DFT results

| crystal | space group | theory | remark | formation enthalpy [eV atom⁻¹] | expt. |
|---|---|---|---|---|---|
| Pb8AuAg3Ca4 | I-42m | r²SCAN | - | -0.36 | - |
| Si2GeN4 | P2_1/m | r²SCAN | doubtful | -0.95 | - |
| Zn2Cu4SiGeSe6Te2 | Pm | PET-MAD-S 1.6 (machine-learned potential) | - | -0.40 | - |
| SnCu3 | P6_3/mmc | PET-OMat-S (machine-learned potential) | - | -0.01 | SnCu3 (phase not stated): formation enthalpy = -8 kcal/mol (298 K) |
| Al4GaPAs4 | Imm2 | PET-MAD-S 1.6 (machine-learned potential) | - | -0.60 | - |
| CaS2C2O6F6 | R-3 | r2SCAN+D4 | doubtful: it includes the strain energy of another functional's geometry | -1.88 | - |
| In3MgCa4 | R-3m | LDA | doubtful: it includes the strain energy of another functional's geometry | -0.48 | - |
| Zn2HgMgTe2Se2 | C2 | GGA-PBEsol | - | -0.54 | - |